In₂Ga₄Te₃S₃ (Cm)
functional: r²SCAN+D3(BJ)
formation energy: -0.6 eV/atom

Ta₃RhPt₂ (P4/mmm)
functional: PET-MAD-S 1.6 (machine-learned potential)
shear modulus (Hill average): 93.02 GPa
Young's modulus (Hill average): 246.0 GPa
elastic constant C11: 407.0 GPa
elastic constant C12: 108.6 GPa
elastic constant C13: 163.1 GPa
elastic constant C33: 395.2 GPa